{"compound": "antiparallel 2L SnSe2 at the AbC AcB → AbC BaC sliding midpoint", "system": "anion sites in capitals, lowest plane first, at a biaxial strain of -4%", "method": "optB86b-vdW", "remark": "not checked against measurements; sensitive to the choice of valence shells", "energy measured from that of the AbC AcB stacking sequence [meV per unit cell]": 17.91, "perpendicular distance between facing atomic planes of neighbouring layers [angstrom]": 3.172}